1. InKTe2 (I4/mcm, no. 140): r2SCAN+rVV10 electron mass (in the ab plane) 0.33 m_e, electron mass (along c) 0.26 m_e
2. Sn2Ga2Ca2O9 (Pbcn, no. 60): DFT (r2SCAN) electron mass (along a) 0.35 m_e, electron mass (along b) 0.35 m_e, electron mass (along c) 0.37 m_e
3. ScRbF4 (Cmcm, no. 63): DFT (r2SCAN) electron mass (along a) 1.3 m_e, electron mass (along c) 1.4 m_e
4. Rb2AsCl3F2 (P-1, no. 2): r2SCAN+rVV10 electron mass (at 10° from the normal to the bc plane) 0.81 m_e, electron mass (at 2° from b) 0.87 m_e
5. Tl3Ge2Br7 (I4/mmm): r2SCAN+rVV10 electron mass (in the ab plane) 0.16 m_e, electron mass (along c) 13 m_e
6. K2PtP2O8 (P-3, no. 147): DFT (r2SCAN) electron mass (in the ab plane) 14 m_e
7. La2ZnTiO6 (P21/c): DFT (r2SCAN) electron mass (along b) 2.5 m_e, electron mass (at 14° from the normal to the ab plane) 5.6 m_e, electron mass (at 14° from a) 12 m_e
8. Zn2RaO3 (I4/mmm, no. 139): DFT (r2SCAN) electron mass (in the ab plane) 0.24 m_e, electron mass (along c) 0.23 m_e
9. AgRbH2Cl4 (I222, no. 23): r2SCAN+rVV10 electron mass (along a) 0.44 m_e, electron mass (along c) 0.48 m_e, electron mass (along b) 0.53 m_e
10. MnFe2F6 (P42/mnm): r2SCAN+U electron mass (in the ab plane) 0.55 m_e, electron mass (along c) 0.49 m_e
11. Ag2CaGeSe4 (I222, no. 23): r2SCAN+rVV10 electron mass (along a) 0.24 m_e, electron mass (along c) 0.35 m_e, electron mass (along b) 0.41 m_e
12. HgMg4S5 (R3m, no. 160): DFT (r2SCAN) electron mass (in the ab plane) 0.23 m_e, electron mass (along c) 0.73 m_e
13. NiS2 (Pnnm, no. 58): DFT (r2SCAN) electron mass (along b) 1.5 m_e, electron mass (along a) 2.1 m_e, electron mass (along c) 3.5 m_e
14. PdRb2Br3F (Amm2, no. 38): r2SCAN+rVV10 electron mass (along b) 0.42 m_e, electron mass (along c) 0.84 m_e, electron mass (along a) 8.2 m_e
15. Li4Np3S8 (R-3m): DFT (r2SCAN) electron mass (in the ab plane) 4.2 m_e, electron mass (along c) 26 m_e
16. TiNaRb2OF5 (I4mm, no. 107): DFT (r2SCAN) electron mass (in the ab plane) 16 m_e
17. Ta2Ca3O8 (Cmce, no. 64): DFT (r2SCAN) electron mass (along a) 0.50 m_e, electron mass (along b) 0.53 m_e, electron mass (along c) 0.61 m_e
18. USnBr6 (P-1): r2SCAN+rVV10 electron mass (at 4° from a) 40 m_e
19. MgNaRbBr4 (P21/m, no. 11): r2SCAN+rVV10 electron mass (at 4° from c) 0.35 m_e, electron mass (at 4° from the normal to the bc plane) 0.36 m_e, electron mass (along b) 0.37 m_e
20. CsSeO2Cl (P21/m, no. 11): DFT (r2SCAN) electron mass (along a) 0.25 m_e, electron mass (along b) 6.0 m_e, electron mass (normal to the ab plane) 38 m_e
21. AmFeCaO4 (Cmc21, no. 36): r2SCAN+U electron mass (along c) 6.2 m_e, electron mass (along a) 7.1 m_e, electron mass (along b) 9.7 m_e
22. VRb3Cs3Br8 (R-3m, no. 166): r2SCAN+U+rVV10 electron mass (in the ab plane) 0.48 m_e, electron mass (along c) 0.49 m_e
23. TlKSiSe3 (C2/m, no. 12): r2SCAN+rVV10 electron mass (along b) 0.57 m_e, electron mass (at 6° from [10−1]) 1.0 m_e, electron mass (at 15° from [101]) 2.4 m_e
24. C8H8O (P21/c, no. 14): r2SCAN+rVV10 electron mass (at 13° from a) 2.4 m_e, electron mass (along b) 2.4 m_e, electron mass (at 13° from the normal to the ab plane) 3.9 m_e
25. chalcopyrite BeSiAs2: DFT (r2SCAN) electron mass (in the ab plane) 0.37 m_e, electron mass (along c) 0.30 m_e
26. Ba3(SeO3)2Br2 (C2/c): DFT (r2SCAN) electron mass (at 9° from [101]) 0.80 m_e, electron mass (at 7° from [10−1]) 1.3 m_e, electron mass (along b) 1.4 m_e
27. NaK3Te4 (Immm, no. 71): r2SCAN+rVV10 electron mass (along b) 0.091 m_e, electron mass (along a) 3.2 m_e
28. C4H3KO4 (Pbcm, no. 57): r2SCAN+rVV10 electron mass (along a) 4.3 m_e, electron mass (along b) 5.6 m_e, electron mass (along c) 23 m_e
29. RbRuCl6 (Cccm): r2SCAN+rVV10 electron mass (along b) 3.2 m_e, electron mass (along c) 3.3 m_e, electron mass (along a) 36 m_e
30. Fe2SnCl6 (C2/m): r2SCAN+U electron mass (along b) 5.6 m_e, electron mass (at 19° from the normal to the bc plane) 13 m_e, electron mass (at 19° from c) 36 m_e
31. V2YLuO8 (I-4m2, no. 119): DFT (r2SCAN) electron mass (in the ab plane) 1.4 m_e, electron mass (along c) 1.0 m_e
32. FeAgBrCl3 (P1, no. 1): r2SCAN+U+rVV10 electron mass (at 16° from [011]) 5.7 m_e, electron mass (at 6° from [01−1]) 9.0 m_e